First-principles data

[rev-vdW-DF2] reaction MoH2Cp2* → MoH2(Cp)* + (Cp)* on Si-terminated tetragonal MoSi2(112) precovered with 4.8 CH3 per nm², 1.65 nm² cell (remark: the surface itself rearranges; the layer rearranges into a higher form than its reference, and a lower one may exist; DFT didn't follow the whole path): Mo-C bond length in the transition state (breaking bond) = 3.32 Å, rigid-slab imaginary frequency at the first-order saddle point, given as a positive number = 70 cm⁻¹, q_Bader(ads) at the TS = -0.26 e, zero-point energy correction to the forward activation energy = -0.08 eV